With TM, we obtain for V2PdAsS4 in P-3m1 an average DOS within approximately ±0.2 eV of the Fermi level of 0.487 states/eV per atom.